## cluster of 3 palladium atoms on a silanized, (101)-oriented α-cristobalite SiO2 substrate with 2.4 trimethylsilyloxy and 2.4 OH groups per square nanometre, lowest-energy 2D structure, lying flat
r²SCAN+rVV10 results
remark: may include a change of the surface itself; an atom lies within the surface; the flat form isn't level
shortest Pd-Pd bond length in the cluster: 2.47 Å
nearest-neighbor distance to a surface H atom: 1.99 Å
Q_Bader of the cluster: 0.02 e
Hirshfeld net spin population N↑ − N↓ of the cluster: 0.0 μ_B
metal–support adhesion energy of the whole cluster, with the free cluster held in its adsorbed shape (positive if bound): 2.34 eV